Calculated properties

We ran DFT-HSE06 on CuPdAu7 (P312, #149) (remark: doubtful: it includes the strain energy of another functional's geometry) and found that its energy of mixing from Pd2Au7 and Cu2Au7 in the P-31m structure is -7.397 meV/atom.